SevenNet-0 (machine-learned potential) gives rhombohedral TiFe3O6 in #146 ((0001) plane strained biaxially by -1%) a strain-induced change in total energy of 1.645 meV per atom and an average in-plane normal stress (+ tensile, − compressive) of -2.456 GPa. Stillinger-Weber (force field) predicts that zinc-blende ZnS in F-43m (-1% uniaxial strain along [110]) has a strain-induced change in total energy of 0.412 meV per atom and an applied uniaxial stress (σ > 0 for tension) of -0.699 GPa.